DFT results

We ran r2SCAN meta-GGA on Mg diffusion along the coincidence interface of Mo(001) with TiN(001) (near-coincidence 8:9 cell, rotated through 45°, TiN layer under -0.7% and -0.7% in-plane strain) (remark: this method missed its lab check; an idealized interface) and found that its segregation energy from its most stable site in bulk Mo (negative if bound) is -0.78 eV.
We ran r2SCAN meta-GGA on Mg at the Σ17 (530)[001] symmetric tilt grain boundary in bcc Mo (1.15 solute atoms per nm²) (remark: this method missed its lab check) and found that its segregation energy from its most stable site in bulk Mo (negative if bound) (most stable site) is -0.36 eV.